Computed values

## GaAs (space group F-43m, No. 216), periodically ordered alloy containing 1 Zn_Ga per 8 Ga lattice sites, neutral Ga7ZnAs8 cell of symmetry F-43m
r2SCAN results
average cell edge a reduced to the host unit cell: 5.662 Å
volume difference from the pure host crystal per zinc atom: -1.6 Å3

## 3C-SiC:In (F-43m, 0.926% of Si sites, [In] = 4.5×10²⁰ cm⁻³), periodic array of neutral dopants, at the undoped r2SCAN lattice, no spin-orbit coupling
LAK on r2SCAN geometries results
remark: not checked against measurements; its carriers are neither clearly free nor bound
shift of the conduction band minimum on doping, referenced to the host atomic cores: 0.028 eV
band-unfolding weight of the CBM state: 99 %
In contribution to the conduction band minimum: 0.8 %
spin splitting at the bottom of the conduction band (E_minority − E_majority): 0.000 eV

## amorphous In-Ga-O with In:Ga = 1:5, Ga atom (bonded to 5 O; 2.67 Å from the defect) at an O vacancy holding two H (charge 0; as two H on metals; the missing O was bonded to 1 In and 3 Ga; nearest metals Ga at 2.1 Å, Ga at 2.1 Å, In at 2.3 Å, Ga at 2.8 Å and In at 3.5 Å)
HSE06 on r2SCAN geometries results
remark: such values missed their lab check; a learned potential made the glass
nuclear quadrupole coupling constant C_Q of ⁷¹Ga: -22.6 MHz

## gaseous MoCp(OMe)⁺, quartet, cation of: (cyclopentadienyl)(methoxo)molybdenum
PBE0-D3(BJ)//ωB97X-D3(BJ) results
remark: the doublet is spin-contaminated, so the true gap may differ much
electronic spin-state splitting E_doublet − E_quartet: 0.50 eV